First-principles data

At the CCSD(T)//PBE0-D3(BJ) level, the gas-phase reaction Sb(iBu)3 → SbH(iBu)2 + Me2C=CH2 (remark: not checked against measurements) shows a ΔH‡ (298 K), one step of 246.0 kJ/mol.
At the rev-vdW-DF2 level, an R-type MoSe2 homobilayer with AbA BcB stacking (sites lettered from the bottom, anions in capitals) (remark: not checked against measurements) shows a dipole potential step (upper vacuum relative to lower vacuum) of -54.5 mV, an interlayer shear mode (SM) frequency for rigid layers of 17.8 cm^-1, a rigid-layer compressional mode frequency of 29.5 cm^-1, a VB splitting at K (top two bands) of 59 meV and an avg. ESP at upper-layer atoms minus avg. ESP at lower-layer atoms of -51.8 mV.
According to transition-state theory on ωB97M-V//r2SCAN+rVV10, the reaction C6H6O3P* + H* → PhPO3H2 at a full inhibitor layer of phenylphosphonic acid (bound by PhPO3H2 + OH* → PC6H6O3* + H2O; 3.6 per nm²) on OH-terminated amorphous Al2O3 (7.2 OH nm⁻²) (1.11 nm² cell) (remark: r2SCAN+rVV10 missed its lab check on layers' densities and losses; one patch of a glass that a learned potential made; the saddle may be that of another motion; the slab has a lower form; with estimated vibrations) has a base-10 logarithm of the forward rate constant in s⁻¹ at 250 °C of -1.6.
At the DD-r2SCAN level, the C_i defect in monoclinic gallia (net spin 1 μB at charge +1 and 0 μB at charge 0, in a metastable form at charge +1) (remark: one charge is never the lowest (negative U)) shows a donor level (+1/0) above E_v of 3.58 eV and a donor ionization energy (+1/0) of 1.96 eV.
According to r²SCAN, an O atom (bonded to 2 In and 2 Zn; 2.95 Å from the defect) at interstitial H (charge -1; as H on metal; nearest metals In at 1.9 Å, In at 2.0 Å, In at 3.6 Å, In at 3.7 Å and In at 3.7 Å) in low-density amorphous InGaZnO4 (5.53 g/cm³) (remark: not checked against measurements; a learned potential made the glass; usually not the lowest form at this charge; without the cell's charged background, about 0.2 eV higher per unit of positive charge; with the core hole its sign may differ) has an O 1s BE shift (initial state only) vs. mean O BE of the defect-free film of -0.32 eV and an initial-state O 1s core-level binding energy shift relative to the same atom in the defect-free structure of -0.14 eV.
At the one-shot HSE06 on r2SCAN+rVV10 orbitals and geometries level, a free-standing (-101) slab of monoclinic (P21/c) HfO2 with 8 cation layers (with 4 H2O taken up on each face per 35 Å² cell) (remark: this method missed its lab check; some molecules are loosely bound and turn easily; sensitive to the arrangement of H; the k-mesh can miss a band edge) shows an IE from the bulk valence band edge (two-face mean) of 6.83 eV.
At the PBE0-D3(BJ) level, the gas-phase reaction Ti(NHtBu)(NMe2)3 → Ti(NH2)(NMe2)3 + Me2C=CH2 (remark: not checked against measurements) shows a heat of reaction at 298 K (ΔH, negative if exothermic) of 76.4 kJ/mol and an entropy of reaction, ΔS_rxn (T = 298 K, P = 1 bar) of 202 J/(mol K).
At the HSE level, Pb on Si's site in 4H-SiC (space group P63mc) (4H polytype, hexagonal (h) Si site, neutral) (remark: from a small supercell, whose images affect the defect strongly) shows a separation between the lead atom and each of its 3 nearest carbon atoms of 2.12 Å, a harmonic lead–carbon stretch constant for the 3 closest carbon atoms of 13.0 eV/Å², a Pb–C distance (4th nearest C atom) of 2.14 Å and a k_stretch(Pb–C) for the 4th nearest C of 12.0 eV/Å².
At the PBE0-D3(BJ) on r2SCAN+rVV10 geometries level, one N2 molecule in low-density amorphous SiO2 network (at one cell's lowest site, centred 3.29 Å from the nearest atom of the undisturbed glass, closest contact N to O 3.29 Å) (remark: not checked against measurements; the glass is a bond-switching model) shows an incorporation energy E_inc (free-gas reference, negative means bound) of -0.26 eV.
According to rev-vdW-DF2, atomic I adsorbed on Al-terminated θ-CuAl2(001) precovered with 13.7 O per nm² (1.46 nm² cell) (remark: the surface itself rearranges; the layer rearranges into a lower form than its reference; the layer has a lower arrangement that the search missed; may include a further rebuilding of the surface) has a shortest I-Al distance (adsorbate I, surface Al) of 2.73 Å.
At the r2SCAN+rVV10//rev-vdW-DF2 level, H2O2* dissociation to OOH* + H* at the (111) surface of rhodium (remark: the same calculation in rev-vdW-DF2 missed its lab check; only an estimate, as no saddle converged; the slab's lower magnetic state isn't used; further bonds break past the saddle) shows an activation barrier relative to the adsorbed reactant of 0.42 eV and a saddle-point energy with respect to the gaseous reactant of -0.37 eV.
At the r²SCAN level, SnO2 (P42/mnm) with Ta on 6.25% of the Sn sites (1.7×10²¹ cm⁻³) (periodic array of neutral dopants, at the undoped r2SCAN lattice, no spin-orbit coupling) (remark: the same calculation in HSE06 missed its lab check) shows a calculated change in the gap between the host-like VBM and CBM on doping of 0.177 eV.
According to HISS, interstitial O in amorphous In-Zn oxide (In:Zn = 2:1) (at a site where it rests at charge 0 as a peroxide ion, with O bonded to Zn at 2.08 Å, In at 2.18 Å, In at 2.44 Å, and O bonded to In at 2.26 Å, In at 2.27 Å) (remark: a learned potential made the glass; not checked against measurements, and a related check on crystals missed; a single hole may be bound too weakly; one site in one model; includes a lasting rearrangement of the glass) has an effective electron–electron correlation energy U of -1.35 eV.
According to RPBE, Mn at the (10-13)[1-210] symmetric tilt grain boundary of hcp Ru (one solute atom per 0.67 nm²) (remark: only its sign in r2SCAN was checked against measurements) has a Rice-Wang ΔW_sep per solute, most favorable free-surface site on either side of the fracture (< 0 embrittling) of -0.37 eV.
According to dielectric-dependent r2SCAN hybrid on r2SCAN geometries, B substituting for Si at the Lomer dislocation in Si (silicon) (space group Fd-3m, #227) (Burgers vector 1/2⟨110⟩, line along ⟨110⟩, glide plane (001), core structure: 5/7 ring, one defect per 15.4 Å of line) (remark: the same calculation in r2SCAN missed its lab check; may be wrong, to judge by measurements; the crystal between the cell's cores is strongly sheared) has a dislocation binding energy of the defect with charge -1, positive if attractive of 0.87 eV.
At the RPBE//rev-vdW-DF2 level, C2H2* → 2 CH* on the Ru/Si-terminated (110) surface of CsCl-type RuSi shows an activation barrier relative to the adsorbed reactant of 1.32 eV and a saddle-point energy with respect to the gaseous reactant of 0.21 eV.
At the ωB97M-V//ωB97X-D3(BJ) level, the gas-phase dissociative ionization e⁻ + BH2Ph → BHPh + H⁺ + 2 e⁻ (remark: not checked against measurements) shows a thermochemical threshold at 0 K of 18.01 eV.
At the r2SCAN-D4//ωB97X-D3(BJ) level, the gas-phase ligand-exchange reaction NbCl5 + Al(C2H5)3 → Nb(C2H5)Cl4 + Al(C2H5)2Cl (remark: not checked against measurements) shows a H(TS) − ΣH(isolated starting reactants) at 298 K for step 2 of 2 on the singlet path of -64.2 kJ/mol.
At the RPBE level, CdTe (space group F-43m) (in shear on (111) along [1-10], other stresses relaxed) shows a true shear stress τ at γ = 1.4% of 0.14 GPa, a true shear stress τ at γ = 3.5% of 0.34 GPa, a true shear stress τ at γ = 7% of 0.68 GPa, a true shear stress τ at γ = 10.5% of 0.99 GPa, a true shear stress τ at γ = 14% of 1.28 GPa and a true shear stress τ at γ = 17.5% of 1.53 GPa.
At the PBEsol on rescaled r2SCAN geometries level, decohesion at a (111) layer of interstitial hydrogen atoms in Cu (copper) (space group Fm-3m, #225) (36.17 H per nm² or 2 per primitive cell of the plane, neutral cell, cut between atomic planes 2.06 Å apart) (remark: not checked against measurements; the guests by themselves already part the crystal) shows a relaxed W_sep (total for the two surfaces) of 0.068 J m-2.
At the CCSD(T)//ωB97X-D3(BJ) level, the gas-phase dissociative ionization e⁻ + TeMe(NCO) → Te(NCO)⁺ + CH3 + 2 e⁻ (remark: not checked against measurements) shows a thermochemical threshold at 0 K of 10.97 eV.
At the CCSD(T)//ωB97X-D3(BJ) level, gaseous Ta(NEtMe) (name: (ethylmethylamido)tantalum) (remark: not checked against measurements) shows an EA_v of 0.19 eV, an AEA of 0.28 eV and an E(neutral) − E(anion) at the anion's equilibrium geometry of 0.34 eV.
At the harmonic transition-state theory on RPBE//rev-vdW-DF2 level, the reaction N(CH3)2* + HCOOH* → HN(CH3)2* + HCOO* on Mo(111) shows a common logarithm of the rate constant of the forward reaction in s⁻¹ per site, at 200 °C and unit coverages of 10.8, a common logarithm of the rate constant of the forward reaction in s⁻¹ per site, at 300 °C and unit coverages of 11.1, a common logarithm of the rate constant of the forward reaction in s⁻¹ per site, at 400 °C and unit coverages of 11.2 and a log10(k_rev/s⁻¹) at 300 °C, per site at unit coverages of 4.1.
At the LAK + a Boltzmann-Landauer line model level, a CsCl-type RuAl polycrystalline interconnect with a 1 nm dielectric liner (trench twice as deep as wide, 295 K, diffuse walls, grain length three times the conductor's width) (remark: not checked against measurements; some of the line model's inputs missed their lab checks; the grain boundaries' resistance may not be converged; a grain boundary is taken without spin, though a magnetic state lies lower; another form of a grain boundary would change it) shows a unit-length resistance of the line at a trench width of 12 nm of 754 Ω/μm.
At the LDA level, the tetragonal (P42/nmc) phase of ZrO2 doped with Ca on 6.25% of cation sites, with 3.12% of the O sites vacant for charge compensation (stress-free, one quasi-random Zr30Ca2O62 cell) (remark: the same calculation in r2SCAN+rVV10 missed its lab check; the cell is held, and may deform if free; functionals disagree widely) shows a mean static dielectric constant at fixed strain of 36.0, a lowest eigenvalue of the clamped static dielectric tensor of 24.3, an intermediate principal low-frequency dielectric constant at constant strain, ionic plus electronic of 38.9 and a largest principal static relative permittivity ε^S of 44.9.
At the GGA-PBEsol level, Yb-doped polar orthorhombic HfO2 (Pca2₁) with Yb on 18.8% of cation sites and charge-compensating vacancies on 4.69% of O sites (stress-free, one quasi-random Hf26Yb6O61 cell, single domain, axis 1 the long one and 3 along the polarization as counted from fluorite) (remark: not checked against measurements; the polar phase is strongly distorted; a more distorted form of the stress-free polar phase is lower) shows an elastic constant C44 of 59 GPa, an elastic constant C55 of 54 GPa and an elastic constant C66 of 82 GPa.
At the B2GP-PLYP-D3(BJ)//ωB97X-D3(BJ) level, the gas-phase dissociative electron attachment e⁻ + LaCl2(SH) → LaCl(SH) + Cl⁻ (remark: not checked against measurements) shows a thermochemical threshold at 0 K of 1.75 eV.
At the ωB97M-V//r2SCAN+rVV10 level, the reaction La(acac)3* → La vacancy + La(acac)3(g) at a top La atom (originally bonded to 8 Cl) on LaCl3(10-10) (1.96 nm² cell) (remark: not checked against measurements) shows an energy to desorb the etch product of 4.89 eV.
According to PBEsol ΔSCF on HSE06 geometries, an O atom (bonded to 2 Zr at 2.10 to 2.20 Å and 2 Hf at 2.28 to 2.42 Å; 2.1 Å from the defect's centre; 2.5 Å into the orthorhombic Hf0.5Zr0.5O2 from the interface) at an O vacancy (charge +2; 3.0 Å into the orthorhombic Hf0.5Zr0.5O2 from the interface) in a stack of orthorhombic Hf0.5Zr0.5O2(100) on amorphous SiO2 (remark: atoms' shifts narrowly missed their lab check; one small model of the interface; the alloy is an ordered stand-in) has an O 1s BE shift vs. the same atom without the defect of 0.33 eV, an initial-state contribution to the O 1s core-level shift relative to the same atom without the defect of 0.49 eV and a ΔE_B^final(O 1s), screening term only, vs. the same atom without the defect of -0.16 eV.
At the r²SCAN level, Sb on N's site in wurtzite GaN (space group P63mc) (net spin 1 μB at charge +1 and 0 μB at charge 0) (remark: from an extrapolated curve; such barriers missed their lab check, and real ones can be far lower) shows a ΔE_b for hole capture, q = 0 (classical, from potential energy curves along the configuration coordinate) of 0.02 eV.
According to HSE06+rVV10 on r2SCAN+rVV10 geometries, 1H-WSe2 monolayer, free-standing, with one top-side Se point vacancy and one V atom (where it lands from above, in a periodic sheet of 80 atoms) has a highest occupied level relative to vacuum on the atom side of -5.19 eV and an E_LUMO vs. vacuum level on the side with the atom of -3.44 eV.
According to r2SCAN+rVV10, 1L-GeSe in the SnS-type phase (at +2% strain along the zigzag axis with the other axis held, relaxed from a polar start) (remark: not checked against measurements) has a 2D normal stress along the armchair axis (tension positive, compression negative) of 0.40 N/m and a zigzag 2D stress σ_zig (positive = tensile) of 0.89 N/m.